DFT results

formula; case; method; remark; emission FWHM at 0 K for hole capture in charge state -1 [eV]
silicon-I; interstitial N adjacent to a C substitutional (N(i)–C(Si)), M_tot = 1 μ_B at q = 0, M_tot = 0 μ_B at q = -1; hybrid DFT (HSE06); such values missed their lab check; 0.17